First-principles data

orthorhombic niobium gallium carbide (Nb₄GaC₂) (Cmcm)
functional: DFT-r2SCAN
electronic DOS at the Fermi energy: 0.42 per eV per atom

Sc2TeSe (P63/mmc)
functional: DFT-r2SCAN
electronic DOS at the Fermi energy: 0.37 per eV per atom

monoclinic barium yttrium telluride (Ba₂Y₃Te₆) (C2/m)
functional: r²SCAN+rVV10
electronic DOS at the Fermi energy: 0.30 per eV per atom

orthorhombic manganese tantalum oxide (Mn₂TaO₅) (Cmcm)
functional: r²SCAN+U
electronic DOS at the Fermi energy: 0.31 per eV per atom

Ba2Au3Zn4Al (P-4m2)
functional: DFT-r2SCAN
electronic DOS at the Fermi energy: 0.51 per eV per atom

monoclinic Hf₃Zr₂Ni₂ intermetallic (C2/m)
functional: DFT-r2SCAN
electronic DOS at the Fermi energy: 0.80 per eV per atom

rhombohedral titanium niobium sulfide (Ti₃NbS₈) (R3̄m)
functional: r²SCAN+rVV10
electronic DOS at the Fermi energy: 0.38 per eV per atom

Ni2PtAl3 (P4/mmm)
functional: DFT-r2SCAN
electronic DOS at the Fermi energy: 0.36 per eV per atom

tetragonal Ba₂Ag₄Ga₃Al intermetallic (P4̄m2)
functional: DFT-r2SCAN
electronic DOS at the Fermi energy: 0.59 per eV per atom

triclinic BaCa₃Pt intermetallic (P1̄)
functional: r²SCAN+rVV10
electronic DOS at the Fermi energy: 0.69 per eV per atom

orthorhombic HfTiCu₂ intermetallic (Pmmn)
functional: DFT-r2SCAN
electronic DOS at the Fermi energy: 0.54 per eV per atom

CaHfPd2 (P4/mmm)
functional: DFT-r2SCAN
electronic DOS at the Fermi energy: 0.57 per eV per atom

trigonal bismuth cobalt palladium oxide (BiCoPdO₆) (P3̄1c)
functional: r²SCAN+U
electronic DOS at the Fermi energy: 0.096 per eV per atom

rhombohedral zinc indium phosphide (ZnInP) (R3̄m)
functional: DFT-r2SCAN
electronic DOS at the Fermi energy: 0.19 per eV per atom

tetragonal La₂Ag₃InGa₄ intermetallic (P4̄m2)
functional: DFT-r2SCAN
electronic DOS at the Fermi energy: 0.38 per eV per atom

Y2ON (C2/c)
functional: DFT-r2SCAN
electronic DOS at the Fermi energy: 0.22 per eV per atom